DFT results

| Formula | Case | Functional | d_min(C_ads-Hf_surf) [Å] | Largest Δr(C–O) upon adsorption [Å] |
|---|---|---|---|---|
| CO on m-HfO2(-111) bearing 2.3 singly coordinated OH, 2.3 bridging OH and 2.3 molecular H2O per nm² | adsorbed without dissociation, 0.76/nm² | r2SCAN+rVV10 | 2.52 | -0.002 |